{"formula": "Ti3Cr2C2N3", "sg": "No. 166", "case": "neutral N monovacancy (next to 3 Cr and 3 Ti), calculated in a cell of 40 atoms", "xc": "GGA-PBEsol", "remark": "doubtful", "density of states N(E) averaged over approximately E_F ± 0.4 eV [states/eV per atom]": 0.541, "spin polarization near the Fermi level [%]": 13.78, "total magnetic moment per cell [μ_B]": 5.485, "largest local magnetic moment (spin contribution) [μ_B]": 1.467}
{"formula": "W2Si", "sg": "No. 140", "xc": "revTPSS", "density of states N(E) averaged over approximately E_F ± 0.4 eV [states/eV per atom]": 0.586}
{"formula": "Sr3Nb4O12", "sg": "Im-3", "case": "Ta substituting for Nb, 1 in 8", "xc": "PET-MAD-S 1.6 (machine-learned potential)", "remark": "doubtful", "substitution energy E_sub [eV]": -0.51}
{"formula": "Ta3Mo", "sg": "No. 129", "xc": "GGA-PBEsol", "volume per atom [Å³/atom]": 16.9}
{"formula": "Co9PdB4P2", "sg": "No. 67", "case": "middle pair", "xc": "HSE06", "remark": "doubtful: it includes the strain energy of another functional's geometry", "binding energy E_b of the defect pair (negative for attraction) [eV]": -0.007}
{"formula": "Pd3Se", "sg": "No. 82", "xc": "r²SCAN", "density of states N(E) averaged over approximately E_F ± 0.4 eV [states/eV per atom]": 0.455}
{"formula": "K3ScH5F", "sg": "No. 1", "xc": "HSE06", "remark": "doubtful: the cell and its end members may not have kept one structure", "ΔE_mix vs. C2/m K3ScF6 and C2/m K3ScH6 [meV/atom]": -1.842}
{"formula": "CoNi7Ge4", "sg": "No. 6", "case": "Cu dopant on a Ni site (site 2 of 7), 1 out of 14", "xc": "r²SCAN", "density of states N(E) averaged over approximately E_F ± 0.4 eV [states/eV per atom]": 0.476}